{"formula": "gaseous Al(AsH3)⁻", "case": "triplet, anion of: (arsine)aluminium", "xc": "B2GP-PLYP-D3(BJ)//ωB97X-D3(BJ)", "remark": "the singlet is spin-contaminated, so the true gap is probably about twice this", "electronic energy of the singlet relative to the triplet [eV]": 0.12}
{"formula": "gaseous V(NEtMe)3", "case": "name: tris(ethylmethylamido)vanadium", "xc": "r²SCAN-D4//ωB97X-D3(BJ)", "remark": "the singlet is spin-contaminated, so the true gap is probably about twice this", "electronic energy of the singlet relative to the triplet [eV]": 0.44}
{"formula": "gaseous In(PH3)⁻", "case": "triplet, anion of: (phosphine)indium", "xc": "ωB97M-V//ωB97X-D3(BJ)", "remark": "the singlet is spin-contaminated, so the true gap is probably about twice this", "electronic energy of the singlet relative to the triplet [eV]": 0.11}
{"formula": "gaseous MnH(CO)3", "case": "name: tricarbonylhydridomanganese", "xc": "PBE0-D3(BJ)//ωB97X-D3(BJ)", "remark": "a ground state's spin is unsure", "electronic energy of the singlet relative to the triplet [eV]": 0.42, "electronic energy of the quintet relative to the triplet [eV]": 0.48}
{"formula": "gaseous MoH5⁺", "case": "triplet, rearranged, cation of: molybdenum pentahydride", "xc": "r²SCAN-D4//ωB97X-D3(BJ)", "remark": "the singlet is spin-contaminated, so the true gap is probably about twice this", "electronic energy of the singlet relative to the triplet [eV]": 0.42}
{"formula": "gaseous Ga(PH3)⁻", "case": "triplet, anion of: (phosphine)gallium", "xc": "PBE0-D3(BJ)//ωB97X-D3(BJ)", "remark": "the singlet is spin-contaminated, so the true gap is probably about twice this", "electronic energy of the singlet relative to the triplet [eV]": 0.15}
{"formula": "gaseous Ru(OMe)3⁺", "case": "triplet, cation of: trimethoxoruthenium", "xc": "B2GP-PLYP-D3(BJ)//ωB97X-D3(BJ)", "remark": "the singlet is spin-contaminated, so the true gap may differ much", "electronic energy of the singlet relative to the triplet [eV]": 0.31}
{"formula": "gaseous TiCpF2⁻", "case": "triplet, anion of: (cyclopentadienyl)difluorotitanium", "xc": "r²SCAN-D4//ωB97X-D3(BJ)", "remark": "the singlet is spin-contaminated, so the true gap may differ much; a ground state's spin is unsure", "electronic energy of the singlet relative to the triplet [eV]": 0.12}
{"formula": "gaseous RhOF", "case": "name: fluorooxorhodium", "xc": "B2GP-PLYP-D3(BJ)//ωB97X-D3(BJ)", "remark": "the singlet is spin-contaminated, so the true gap is probably about twice this", "electronic energy of the singlet relative to the triplet [eV]": 0.27}
{"formula": "gaseous O2", "case": "name: oxygen", "xc": "PBE0-D3(BJ)//ωB97X-D3(BJ)", "remark": "the singlet is spin-contaminated, so the true gap is probably about twice this", "electronic energy of the singlet relative to the triplet [eV]": 0.45}
{"formula": "gaseous RhHCl⁻", "case": "triplet, anion of: chlorohydridorhodium", "xc": "ωB97M-V//ωB97X-D3(BJ)", "remark": "the singlet is spin-contaminated, so the true gap is probably about twice this", "electronic energy of the singlet relative to the triplet [eV]": 0.25}
{"formula": "gaseous OsO2", "case": "name: osmium dioxide", "xc": "ωB97M-V//ωB97X-D3(BJ)", "remark": "the singlet is spin-contaminated, so the true gap is probably about twice this", "electronic energy of the singlet relative to the triplet [eV]": 0.23}
{"formula": "gaseous Ti(C5Me5)⁻", "case": "triplet, anion of: (pentamethylcyclopentadienyl)titanium", "xc": "r²SCAN-D4//ωB97X-D3(BJ)", "remark": "the singlet is spin-contaminated, so the true gap is probably about twice this; a ground state's spin is unsure", "electronic energy of the singlet relative to the triplet [eV]": 0.23}
{"formula": "gaseous FeCp(CO)2⁺", "case": "triplet, cation of: dicarbonyl(cyclopentadienyl)iron", "xc": "r²SCAN-D4//ωB97X-D3(BJ)", "remark": "the singlet is spin-contaminated, so the true gap may differ much", "electronic energy of the singlet relative to the triplet [eV]": 0.11}
{"formula": "gaseous TiHCl2⁻", "case": "triplet, anion of: dichlorohydridotitanium", "xc": "ωB97M-V//ωB97X-D3(BJ)", "remark": "the singlet is spin-contaminated, so the true gap is probably about twice this", "electronic energy of the singlet relative to the triplet [eV]": 0.30}
{"formula": "gaseous Ta(NH2)2⁺", "case": "triplet, cation of: diamidotantalum", "xc": "PBE0-D3(BJ)//ωB97X-D3(BJ)", "remark": "the singlet is spin-contaminated, so the true gap may differ much; a ground state's spin is unsure", "electronic energy of the singlet relative to the triplet [eV]": 0.09}
{"formula": "gaseous WF4(NH2)⁻", "case": "triplet, anion of: amidotetrafluorotungsten", "xc": "B2GP-PLYP-D3(BJ)//ωB97X-D3(BJ)", "remark": "the singlet is spin-contaminated, so the true gap is probably about twice this", "electronic energy of the singlet relative to the triplet [eV]": 0.29}
{"formula": "gaseous Rh(NMe2)", "case": "name: (dimethylamido)rhodium", "xc": "r²SCAN-D4//ωB97X-D3(BJ)", "remark": "the singlet is spin-contaminated, so the true gap is probably about twice this", "electronic energy of the singlet relative to the triplet [eV]": 0.19}
{"formula": "gaseous TaFCl⁺", "case": "triplet, cation of: chlorofluorotantalum", "xc": "B2GP-PLYP-D3(BJ)//ωB97X-D3(BJ)", "remark": "the singlet is spin-contaminated, so the true gap is probably about twice this", "electronic energy of the singlet relative to the triplet [eV]": 0.20}
{"formula": "gaseous NBr2⁻", "case": "triplet, in loosely held pieces, anion of: nitrogen dibromide", "xc": "ωB97M-V//ωB97X-D3(BJ)", "electronic energy of the singlet relative to the triplet [eV]": 0.28}
{"formula": "gaseous Zr(NEt2)⁺", "case": "triplet, rearranged, cation of: (diethylamido)zirconium", "xc": "r²SCAN-D4//ωB97X-D3(BJ)", "remark": "the singlet is spin-contaminated, so the true gap is probably about twice this", "electronic energy of the singlet relative to the triplet [eV]": 0.21}
{"formula": "gaseous Ir(C5Me5)", "case": "name: (pentamethylcyclopentadienyl)iridium", "xc": "ωB97M-V//ωB97X-D3(BJ)", "remark": "a ground state's spin is unsure", "electronic energy of the singlet relative to the triplet [eV]": 0.21}
{"formula": "gaseous CF⁻", "case": "triplet, anion of: carbon monofluoride", "xc": "r²SCAN-D4//ωB97X-D3(BJ)", "remark": "the singlet is spin-contaminated, so the true gap is probably about twice this", "electronic energy of the singlet relative to the triplet [eV]": 0.31}
{"formula": "gaseous Ru(O2CH)⁺", "case": "triplet, cation of: (formato)ruthenium", "xc": "ωB97M-V//ωB97X-D3(BJ)", "remark": "the singlet is spin-contaminated, so the true gap is probably about twice this", "electronic energy of the singlet relative to the triplet [eV]": 0.35}